1. CrMgF6 (R-3, rhombohedral): LDA (remark: doubtful: it includes the strain energy of another functional's geometry) formation energy from the elements -3.07 eV atom⁻¹
2. AlGa4AuSb6 (P3m1, trigonal): vdW-DF2 formation energy from the elements -0.16 eV atom⁻¹